DFT results

When a slab cut parallel to the (110) plane of Rh$_8$Ti (about 11 Å thick ({100} on the underlying cubic axes), with Ru for the outermost Rh) is calculated with r²SCAN, the work function is 4.81 eV.